r2SCAN meta-GGA predicts that Y<sub>5</sub>GeSe<sub>4</sub> (Immm) has a B<sub>0</sub> of 79 GPa.
r2SCAN meta-GGA predicts that ordered Ba<sub>0.25</sub>Sr<sub>0.25</sub>Ca<sub>0.5</sub> (F-43m) has a B<sub>0</sub> of 13 GPa.
r2SCAN+rVV10 predicts that BaCaMgP<sub>2</sub> (Cmc2<sub>1</sub>) has a B<sub>0</sub> of 49 GPa.
r2SCAN+rVV10 gives C<sub>8</sub>H<sub>10</sub>ClNO<sub>3</sub> (P-1) a B<sub>0</sub> of 20 GPa.
r2SCAN+rVV10 gives HgI<sub>3</sub> (C2) a B<sub>0</sub> of 11 GPa.
r2SCAN meta-GGA gives MnAu<sub>4</sub>Zn<sub>3</sub> (I4/mmm) a B<sub>0</sub> of 131 GPa.
r2SCAN meta-GGA gives Cu9Zn2Ge (P4/mmm) a B<sub>0</sub> of 148 GPa.
r2SCAN meta-GGA predicts that TiNi5As (P4/mmm) has a B<sub>0</sub> of 187 GPa.
r2SCAN meta-GGA predicts that Ta3WIr4 (Pmmm) has a B<sub>0</sub> of 308 GPa.
r2SCAN+rVV10 gives Na<sub>2</sub>SnSe<sub>3</sub> (P2<sub>1</sub>/c) a B<sub>0</sub> of 18 GPa.
r2SCAN meta-GGA predicts that PdPt2Au9 (P4/mmm) has a B<sub>0</sub> of 171 GPa.
r2SCAN meta-GGA predicts that Mg<sub>5</sub>Au<sub>6</sub>Ga (Immm) has a B<sub>0</sub> of 96 GPa.
r2SCAN+rVV10 predicts that Cs<sub>2</sub>HgPdCl<sub>6</sub> (I4/mmm) has a B<sub>0</sub> of 22 GPa.
r2SCAN meta-GGA gives CaScF<sub>5</sub> (C2/c) a B<sub>0</sub> of 74 GPa.
r2SCAN meta-GGA gives MnCo<sub>10</sub>B<sub>3</sub> (Fm-3m) a B<sub>0</sub> of 206 GPa.
r2SCAN meta-GGA predicts that Hf<sub>5</sub>In<sub>2</sub>C<sub>3</sub> (R-3m) has a B<sub>0</sub> of 151 GPa.
r2SCAN meta-GGA gives ThAl2 (P6/mmm) a B<sub>0</sub> of 91 GPa.
r2SCAN+rVV10 predicts that C9H6FeO8 (P-1) has a B<sub>0</sub> of 12 GPa.
r2SCAN meta-GGA gives Bi<sub>2</sub>CuPtO<sub>6</sub> (P2<sub>1</sub>/c) a B<sub>0</sub> of 79 GPa.
r2SCAN meta-GGA gives Mg<sub>4</sub>In<sub>2</sub>Sn<sub>3</sub> (P-1) a B<sub>0</sub> of 48 GPa.
r2SCAN meta-GGA gives La<sub>3</sub>Cu<sub>3</sub>Ga (Cmcm) a B<sub>0</sub> of 61 GPa.
r2SCAN+U predicts that TiNbO4 (Cm) has a B<sub>0</sub> of 217 GPa.
r2SCAN meta-GGA gives Cu<sub>2</sub>HgSnTeS<sub>3</sub> (Cm) a B<sub>0</sub> of 63 GPa.
r2SCAN+U predicts that CaGa<sub>2</sub>MoO<sub>6</sub> (C2/c) has a B<sub>0</sub> of 158 GPa.